Simulation summary

Task: estimate the r2SCAN+rVV10 result for a shorted MIM capacitor with a wurtzite Al0.67Sc0.33N(0001) dielectric and Pt(111) electrodes (8 cation planes thick, ordered alloy with zigzag chains of the rarer cation, fcc Pt strained to fit the film, abrupt single-domain model, polarized from bottom to top, with one N vacancy in the outermost layer at the top interface, one per 55 Å², neutral cell, planes counted from the interface that the polarization points away from) (remark: not checked against measurements).
Answer: out-of-plane polar cation-anion offset in cation plane 7 0.45 Å and out-of-plane polar cation-anion offset in cation plane 8 0.80 Å

Task: estimate the r2SCAN+rVV10 result for a shorted capacitor of tetragonal (P4mm) PbTiO3 (001) between VN(001) electrodes (16 cation planes thick, ending in TiO2 below and PbO above, rock-salt VN strained to fit the film, abrupt single-domain model, polarized toward the top interface, planes counted from the interface that the polarization points away from) (remark: not checked against measurements; the electrode is strained by up to 5.3%).
Answer: out-of-plane polar cation-anion offset in cation plane 7 0.34 Å, out-of-plane polar cation-anion offset in cation plane 8 0.47 Å, out-of-plane polar cation-anion offset in cation plane 9 0.34 Å, out-of-plane polar cation-anion offset in cation plane 10 0.46 Å, out-of-plane polar cation-anion offset in cation plane 11 0.33 Å and out-of-plane polar cation-anion offset in cation plane 12 0.45 Å